First-principles data

r2SCAN meta-GGA gives SnNb2O6 (C2/c) (-3.6% uniaxial strain along [100], other dimensions held) a hole effective mass (harmonic mean over directions) of 0.803 m₀, an E(ε) − E(0) of 11.67 meV per atom and a stress along the uniaxial loading direction (positive for tension) of -7.657 GPa. r2SCAN meta-GGA gives brannerite-type ZnV2O6 (C2/m) (+2% uniaxial strain along [001], other dimensions held) a hole effective mass (harmonic mean over directions) of 1.290 m₀, an E(ε) − E(0) of 1.948 meV per atom and a stress along the uniaxial loading direction (positive for tension) of 3.166 GPa. r2SCAN+rVV10 gives GeAsSe (Pnna, #52) (remark: doubtful) a hole effective mass (harmonic mean over directions) of 0.767 m₀. AM05 predicts that zircon-type HfSiO4 ([001] axis strained uniaxially by -0.5%) has a hole effective mass (harmonic mean over directions) of 2.219 m₀, an E(ε) − E(0) of 0.370 meV per atom and a stress along the uniaxial loading direction (positive for tension) of -2.019 GPa. r2SCAN meta-GGA predicts that K2BaSnI6 (R3) (at 2 GPa) (remark: doubtful) has a hole effective mass (harmonic mean over directions) of 2.106 m₀. r2SCAN meta-GGA gives Ca2CrNbO6 (C2/m) (remark: doubtful) a hole effective mass (harmonic mean over directions) of 6.737 m₀. HSE06 hybrid DFT predicts that BaMgAsO4F (C2/c) (remark: doubtful) has a hole effective mass (harmonic mean over directions) of 2.354 m₀. GGA-PBEsol predicts that CsCl-type BaO (Pm-3m) has a hole effective mass (harmonic mean over directions) of 0.800 m₀. r2SCAN+D3(BJ) gives Al2SeS (Cm, #8) a hole effective mass (harmonic mean over directions) of 0.513 m₀, an isotropic shear modulus μ (Hill approximation) of 14.54 GPa, a modulus of elasticity (Hill average) of 36.28 GPa and a Hill-averaged Poisson ratio of 0.248. GGA-PBEsol predicts that Na2AlH5 (P4/mmm, #123) has a hole effective mass (harmonic mean over directions) of 0.897 m₀, an isotropic shear modulus μ (Hill approximation) of 8.51 GPa, a modulus of elasticity (Hill average) of 22.90 GPa, a single-crystal elastic constant C11 of 51.78 GPa and a single-crystal elastic constant C12 of 0.96 GPa. r2SCAN meta-GGA predicts that AgNaMnTe2 (F222, #22) has a hole effective mass (harmonic mean over directions) of 0.514 m₀ and a largest atomic spin magnetic moment of 4.205 μB. r2SCAN meta-GGA predicts that BaCaAg2As2 (P-3m1, #164) (remark: doubtful: the gap is so narrow that the bands may be inverted) has a hole effective mass (harmonic mean over directions) of 0.055 m₀. LAK predicts that AlAsSiS (P3m1, #156) ((0001) in-plane biaxial strain of +0.5%) has a hole effective mass (harmonic mean over directions) of 0.563 m₀ and a median optical transition energy E_med of 5.508 eV. r2SCAN meta-GGA gives Na8Mo2N4SO3 (P1, #1) (at 5 GPa) (remark: doubtful) a hole effective mass (harmonic mean over directions) of 5.520 m₀. optB88-vdW predicts that C6H8Br4Hg2N2 (P-1, #2) (remark: doubtful) has a hole effective mass (harmonic mean over directions) of 1.257 m₀. GGA-PBEsol predicts that defect chalcopyrite CdAl2Se4 (I-4, #82) ((001) in-plane biaxial strain of +0.8%) (remark: doubtful) has a hole effective mass (harmonic mean over directions) of 0.405 m₀.